[r²SCAN] an SnS-type monolayer of SnTe, at +4% biaxial strain, in a form that is relaxed from a start with the two planes slid opposite ways, and the metals close together between the chalcogens, on the polar form's lattice (remark: not checked against measurements): total-energy difference E − E(polar) = 132.44 meV per 4-atom cell
[r²SCAN+rVV10] monolayer Sn2SSe in the SnS structure, Sn and S on top, Sn and Se at the bottom, paraelectric reference structure, own optimized lattice constants (remark: not checked against measurements): total-energy difference E − E(polar) = 63.32 meV per 4-atom cell
[r²SCAN] monolayer Ge2STe in the SnS structure, Ge and S on top, Ge and Te at the bottom, in a form with the cell's two metals shifted opposite ways, on the polar form's lattice (remark: not checked against measurements; the gap closes away from the polar form, so it's sensitive to the k-mesh): total-energy difference E − E(polar) = 211.25 meV per 4-atom cell
[r²SCAN] SnS-type SnSiSSe monolayer in which Si and Se sit on the upper side and Sn and S on the lower side, paraelectric reference structure, own optimized lattice constants (remark: not checked against measurements; the gap closes away from the polar form, so it's sensitive to the k-mesh): total-energy difference E − E(polar) = 216.92 meV per 4-atom cell
[HSE06 on r²SCAN+rVV10 geometries] SnS-type monolayer of SnSiS2 (Si and S above, Sn and S below), undisplaced configuration, polar-phase lattice constants (remark: not checked against measurements): total-energy difference E − E(polar) = 998.85 meV per 4-atom cell
[GGA-PBEsol] 2D SnSe (monolayer, SnS prototype), at +2% strain along the armchair axis with the other axis held, in a form that is relaxed from a start with the two planes slid opposite ways, and the metals close together between the chalcogens, on the polar form's lattice (remark: not checked against measurements): total-energy difference E − E(polar) = 285.44 meV per 4-atom cell